formula; space group; case; method; remark; result
CH₂CCH₂ adsorbed on the N termination of epsilon-TaN(10-11); -; -; rev-vdW-DF2; -; "zero-point energy change on adsorption 0.04 eV; net Bader charge on the adsorbate -1.35 e; work function change on adsorption (one adsorbate per 1.12 nm²) -0.01 eV; highest harmonic wavenumber of the adsorbate 3028 cm-1"
bond-breaking step that turns adsorbed SiH₃Cl into adsorbed SiH₃ plus chlorine adatom on Co/Si-terminated CoSi(100); -; -; RPBE//rev-vdW-DF2; not checked against measurements; reaction energy (each species adsorbed separately) -0.04 eV
CH₂CHC + O → CHCHC + OH reaction with all species adsorbed on Ir(111); -; -; harmonic transition-state theory on rev-vdW-DF2; this method missed its lab check on barriers; "log10 of the forward rate constant in s⁻¹ (200 °C, per site at unit coverages) -0.3; log10 of the forward rate constant in s⁻¹ (300 °C, per site at unit coverages) 2.1; log10 of the forward rate constant in s⁻¹ (400 °C, per site at unit coverages) 3.7; log10 of the backward rate constant in s⁻¹ (300 °C, per site at unit coverages) 4.9"
F segregant at the Ta-terminated Cu(111)/WC-type TaN(0001) coincidence interface; -; one solute atom per 0.66 nm², matched at 4:3 surface cells, rotated by 30°, TaN strained by -0.6% and -0.6%; RPBE; "not checked against measurements; an idealized interface, with no sites tried inside the TaN; the two sides sheared, so it depends on the coverage"; segregation energy from a substitutional site in bulk Cu (negative if bound) (most stable site) -0.80 eV
gaseous BBr3(OMe2); -; name: tribromo(dimethyl ether)boron; ωB97M-V//ωB97X-D3(BJ); -; "Br 4p share of the extra electron's orbital in the fragmented anion 99 %; root-mean-square radius of the extra electron's orbital in the fragmented anion 2.3 Å"
decomposition of surface-bound CHCC to surface-bound CH and C2 on silicon-terminated NbSi₂(10-12); -; -; optB88-vdW//rev-vdW-DF2; "not checked against measurements; the surface itself rearranges"; reaction energy (each species adsorbed separately) 0.46 eV
H-covered Si(001)-2×1; -; "reaction Si3H8(g) + H* → Si2H5* + SiH4(g) (exchange with a surface group; the molecule's Si atom gives one of its own H atoms to the leaving group, and takes the surface's) at a surface Ge atom next to Si, 2.36 nm² cell"; transition-state theory on HSE06-D3(BJ)//r²SCAN+rVV10; not checked against measurements; "log10 of the rate constant of crossing the barrier in s⁻¹ (from the adsorbed state, 800 °C) 4.6; log10 of the rate constant of crossing the barrier in s⁻¹ (from the adsorbed state, 1000 °C) 6.0"
amorphous InGaZnO₄ with 6.9 OH groups/nm²; -; "C atom (bonded to H and 2 C; one of 3 alike) of intact adsorbed pyridine, coverage 0.86 per nm²"; HSE06 ΔSCF on r²SCAN+rVV10 geometries; "its lab check passed, but had no case like this; one small patch, and a learned potential made the glass; the surface is metastable, as it has a lower form; a bond of the surface opens"; core-level C 1s binding energy (from the vacuum level of the adsorbate-free surface, calibrated to one measured line) 290.35 eV
alpha-alumina; R-3c; V(Al), charge -2, spin 1/2, about C1 symmetry, nucleus: O with 4 Al at 1.86 to 2.04 Å, 2.5 Å from the atom with the most spin; HSE06 hybrid DFT; -; "isotropic ¹⁷O hyperfine coupling a -16.2 MHz; axial ¹⁷O hyperfine coupling b (A∥ = a + 2b) -18.6 MHz; net spin on the atom (in its Voronoi cell) 0.104 electrons; net s spin on the atom (in its PAW sphere) 0.003 electrons; net p spin on the atom (in its PAW sphere) 0.093 electrons"
ReGe2; C2/m; r2SCAN structure, axes b < c < a; r²SCAN + Boltzmann transport with a constant mean free path; "this method missed its lab check; a component's sign depends on the scattering that is assumed; the bands' parts of the mean Hall coefficient nearly cancel, so unequal scattering could change even its sign; so anisotropic that a polycrystal's value can lie far from the mean"; ordinary weak-field Hall coefficient at 295 K (negative if electron-like) (averaged over directions) 3.11 ×10⁻¹⁰ m³/C
clean (110) surface of RuAl; -; "surface Ru atom (bonded to 6 Al and 4 Ru, and to O and C of the adsorbate; 0.1 Å above the adsorbate-free surface's top heavy atom; one of 2 alike) beside reacted Mo(CO)6 (split into C5MoO5 (on Al and Ru) and CO (on Al and Ru)), coverage 1.00 per nm²"; PBEsol ΔSCF on r²SCAN+rVV10 geometries; "its lab check passed, but had no case like this; other products may be lower"; core-level Ru 3d5/2 binding-energy shift (relative to the substrate's own line) 0.22 eV
wurtzite GaN co-doped with Ca (4.17% of cation sites) and Nb (2.08% of cation sites); -; stress-free, one quasi-random Ga45Ca2NbN48 cell; r²SCAN+rVV10; not checked against measurements; electromechanical coupling kt² 2.1 %